[HSE06] monoclinic ZrO2, S_O defect, charge -1, spin 1/2, on the O site with 3 Zr at a mean 2.09 Å, about C1 symmetry, nucleus: Zr with 7 O at 2.06 to 2.30 Å, 5.63 Å from the atom with the most spin (remark: hardly checked against measurements for such a metal; much of the isotropic part may be the PAW potential's error; the isotropic part is numerically unsure by about 3 MHz; the orbital term is left out, and may be large; the isotropic part lacks core polarization): principal ⁹¹Zr hyperfine value (smallest in size) = -4.45 MHz, principal ⁹¹Zr hyperfine value (middle in size) = -5.20 MHz, principal ⁹¹Zr hyperfine value (largest in size) = -5.53 MHz